Computed values

| crystal | system | theory | remark | area-normalised count of contacts from film aluminum to electrode carbon [per nm²] | d$_{min}$(Al_film–C_electrode) [Å] | mean interfacial bond length between film Al and electrode C [Å] |
|---|---|---|---|---|---|---|
| wurtzite-phase AlN (0001) layer between two grounded C-terminated TaC (111) contacts | 8 cation planes thick, rock-salt TaC strained to fit the film, abrupt single-domain model, at the interface that the polarization points toward | r2SCAN+rVV10 | not checked against measurements | 12.0 | 1.99 | 1.99 |